When V_O–H complex near the a-SiO2/a-InGaZnO4 interface (6.3 Å into the a-InGaZnO4 from interface 2) is calculated with DFT (r2SCAN) (remark: one site in one model; an unsure charge correction; a lower structure may be missing; the passivant doesn't stay bonded at the defect; not checked against measurements), the E_b(H) referenced to H interstitial 6.0 Å inside a-InGaZnO4, bound > 0, E_F = E_V of a-InGaZnO4 is -0.13 eV, the binding energy versus interstitial H 6.0 Å into amorphous InGaZnO4, positive if bound, E_F at the center of the a-InGaZnO4 band gap is -0.13 eV and the binding energy of H relative to interstitial H at 6.0 Å into the amorphous InGaZnO4, positive for bound, E_F at the a-InGaZnO4 CBM is -0.13 eV.

When the reaction Ga* + 3 F* + HCl(g) → Ga vacancy + GaF2Cl(g) + HF(g) at a top Ga atom (originally bonded to 5 F) on amorphous GaF3 model (simulation cell with a 1.39 nm² cross-section parallel to the surface) is calculated with RPBE//r2SCAN+rVV10 (remark: r2SCAN+rVV10 missed its lab check on which materials etch; one site of one small amorphous model), the ΔE_overall per atom removed is 1.29 eV.

When the surface reaction SiHN(C(CH3)(NCH(CH3)2))(CH(CH3)2)(ads) → iPr-AMD(ads) + SiH(ads) on δ-Ni2Si(100) with Ni termination (lattice parameters b < a < c) (iPr-amd: N,N'-diisopropylacetamidinate) is calculated with RPBE//rev-vdW-DF2, the activation energy from the adsorbed reactant is 1.07 eV.

When a Cl atom (in Cl2HOZr; bonded to Zr; accepting an H bond from O; one of 2 alike) of the adsorbed product of the step O-ZrCl3* + H2O → O-ZrCl2(OH)* + HCl (earlier: ZrCl4 binds at O-H and loses Cl as HCl) on amorphous InGaZnO4 with a surface OH density of 6.9 nm⁻² (areal coverage of 0.86 per square nanometer) is calculated with HSE06 ΔSCF on r2SCAN+rVV10 geometries (remark: not checked against measurements; one small patch, and a learned potential made the glass; the surface is metastable, as it has a lower form; the product may have lower forms), the ΔE_B(Cl 2p3/2) relative to Zr-bonded Cl in ZrCl4 gas is -3.08 eV.

When CH3C(O)C(CH)CH2* + O* → CH2C(CH)C(CH2)O* + OH* on Ru(10-11) is calculated with rev-vdW-DF2 (remark: not checked against measurements), the reaction energy for separately adsorbed reactants and products is 0.36 eV.

We ran ωB97M(2) with measured sublimation enthalpies on the reaction Mo(acac)3(g) + 15/2 CH3CH(CH3)OH(g) → Mo(s) + 15/2 CH3C(CH3)O(g) + 2 CH3CHO(g) + 4 CO(g) + 7 CH4(g) (acac: acetylacetonate) (remark: the same calculation in ωB97M-V missed its lab check) and found that its reaction enthalpy ΔH at T = 298 K is 3.32 eV.

When the gas-phase dissociative electron attachment e⁻ + ZnMe(SiH3) → ZnMe⁻ + SiH3 is calculated with CCSD(T)//ωB97X-D3(BJ) (remark: not checked against measurements), the 0 K thermochemical limit for the reaction is 2.17 eV.

We ran DD-r2SCAN on Ti at a substitutional site (Ti(Ge)) in Ge (μ_tot(q = -1) = 1 μB, μ_tot(q = -2) = 2 μB, q = -1 in a metastable atomic configuration) (remark: it has rearranged away from the named sites; a lower state was found; one charge would lose its carrier to a band; this level is far from its measurements) and found that its trap level E_t − E_v (1-/2-) is 0.81 eV and its trap depth E_c − E_t (1-/2-) is -0.11 eV. In the lab, Ge (Fd-3m) shows a defect level below the conduction band of 0.228 eV (for Ti, double acceptor -/2-, substitutional, apparent activation energy, DLTS) and a defect level below the conduction band of 0.228 eV (for Ti, double acceptor, -/2-, substitutional, apparent activation energy, DLTS).

When B at the Σ3 (111)[1-10] symmetric tilt grain boundary (coherent twin) in fcc Ir (interstitial, 1.3 solute atoms per nm²) is calculated with LAK + Landauer transport (remark: the same calculation in r2SCAN missed its lab check on pure metals' clean boundaries; the solute hardly binds there; the solute's site lies off the boundary plane; may not be converged), the segregation-induced change in GB specific resistance is 0.0303 fΩ m², the ASR (area-specific resistance) is 0.130 fΩ m², the mean electron reflectivity is 19.5 % and the Landauer conductance per unit area is 1.498 ×10¹⁵ S/m².

We ran rev-vdW-DF2//r2SCAN+rVV10 on SiH3Cl adsorbed on hydroxylated α-quartz SiO2(0001) with 9.7 geminal OH groups per nm² (associative (non-dissociative) adsorption at 0.70 nm⁻²) (remark: the same calculation in r2SCAN+rVV10 missed its lab check) and found that its adsorbate binding energy E_b (more negative = stronger binding) is -0.25 eV.

We ran RPBE//r2SCAN+rVV10 on the reaction AsH3(g) + CH3* → AsH2* + CH4(g) (exchange with a surface group; the molecule's H atom bonds to the surface group's C atom, and the rest of the molecule stays on the surface) at a surface Al atom on otherwise unpassivated AlAs(110) surface (H* on an As next to the site, 1.36 nm² cell) (remark: not checked against measurements; the barrier may be largely the molecule's release from another site) and found that its E_a from the adsorbed state is 1.66 eV, its apparent activation energy (TS relative to the separated reactants) is 1.38 eV and its reverse barrier height with respect to the products in their adsorbed state is 1.59 eV.

When wurtzite AlN alloyed with Gd at 16.7% of the cation sites ((0001) film, -1% biaxial strain, one Al40Gd8N48 SQS) is calculated with DFT (r2SCAN) (remark: the same calculation in r2SCAN+rVV10 missed its lab check), the piezoelectric coupling coefficient k_t^2 is 5.4 %.